Calculated properties

silver vanadium oxide (AgV2O6) in P-1, #2, temperature: 300 K | r2SCAN | upper cut-off frequency enclosing 50% of the integrated spectral thermal conductivity κ(ω) for 100 nm grains: 104 cm^-1 | upper cut-off frequency enclosing 90% of the integrated spectral thermal conductivity κ(ω) for 100 nm grains: 384 cm^-1
ordered Mg0.75Hg0.25Se in Pmn21, #31, temperature: 300 K | r2SCAN+rVV10 | upper cut-off frequency enclosing 50% of the integrated spectral thermal conductivity κ(ω) for 100 nm grains: 63 cm^-1 | upper cut-off frequency enclosing 90% of the integrated spectral thermal conductivity κ(ω) for 100 nm grains: 109 cm^-1
manganese chromium vanadium selenide (MnCrVSe4) in Cm, #8, temperature: 300 K | r2SCAN | upper cut-off frequency enclosing 50% of the integrated spectral thermal conductivity κ(ω) for 100 nm grains: 65 cm^-1 | upper cut-off frequency enclosing 90% of the integrated spectral thermal conductivity κ(ω) for 100 nm grains: 130 cm^-1
LaGaOS2 in Pca21, #29, temperature: 600 K | r2SCAN | upper cut-off frequency enclosing 50% of the integrated spectral thermal conductivity κ(ω) for 100 nm grains: 61 cm^-1 | upper cut-off frequency enclosing 90% of the integrated spectral thermal conductivity κ(ω) for 100 nm grains: 287 cm^-1
calcium gallium vanadium oxide (Ca2GaVO6) in P21/c, #14, temperature: 300 K | r2SCAN | upper cut-off frequency enclosing 50% of the integrated spectral thermal conductivity κ(ω) for 100 nm grains: 105 cm^-1 | upper cut-off frequency enclosing 90% of the integrated spectral thermal conductivity κ(ω) for 100 nm grains: 279 cm^-1
calcium aluminum sulfide (CaAl2S4) in Fddd, #70, temperature: 600 K | r2SCAN | upper cut-off frequency enclosing 50% of the integrated spectral thermal conductivity κ(ω) for 100 nm grains: 61 cm^-1 | upper cut-off frequency enclosing 90% of the integrated spectral thermal conductivity κ(ω) for 100 nm grains: 304 cm^-1
barium strontium bismuth oxide (Ba3SrBiO6) in R-3, #148, temperature: 300 K | r2SCAN | upper cut-off frequency enclosing 50% of the integrated spectral thermal conductivity κ(ω) for 100 nm grains: 43 cm^-1 | upper cut-off frequency enclosing 90% of the integrated spectral thermal conductivity κ(ω) for 100 nm grains: 231 cm^-1
HoAsSe in Pnma, #62, temperature: 600 K | r2SCAN | upper cut-off frequency enclosing 50% of the integrated spectral thermal conductivity κ(ω) for 100 nm grains: 83 cm^-1 | upper cut-off frequency enclosing 90% of the integrated spectral thermal conductivity κ(ω) for 100 nm grains: 148 cm^-1